Computed values

RhSn2 (I4/mcm) was studied in PBEsol+DMFT, where its calculated VBM–CBM gap equals 0.00 eV. Experimentally, it has a band gap of 0 eV (C16, a metal, no gap).
MgAg2GeSe4 (Fmm2) was studied in BEEF-vdW, where its calculated VBM–CBM gap equals 0.30 eV.
Within N12-SX, Li3Sn (Fm-3m) is found to have a calculated VBM–CBM gap of 0.00 eV.
NiCo2HfO6 (R3) was studied in DFT-HSE06, where its calculated VBM–CBM gap equals 2.74 eV.
Within WC, W3Sn (Pm-3n) is found to have a calculated VBM–CBM gap of 0.00 eV.
Within SCAN+rVV10, Sc3GeN2 (P63/mmc) is found to have a calculated VBM–CBM gap of 0.00 eV.
Nb2Ir2In (P4/mbm) (keeping the Nb2Co2In lattice) was studied in BEEF-vdW, where its calculated VBM–CBM gap equals 0.00 eV.
Ti2WSi3C6 (P3m1) was studied in DFT-HSE06, where its calculated VBM–CBM gap equals 0.00 eV.